Simulation summary

compound & method & remark & result \\
\hline
CCC(a) → C2(a) + C(a) on the ruthenium (0001) surface & rev-vdW-DF2 & this method missed its lab check; only an estimate, as no saddle converged & activation energy from the adsorbed reactant 1.35 eV \\
reaction Rh(CO)(N2)(g) → Rh(N2)(g) + CO(g) & ωB97M-V//ωB97X-D3(BJ) & not checked against measurements & BDE(0 K) 1.90 eV \\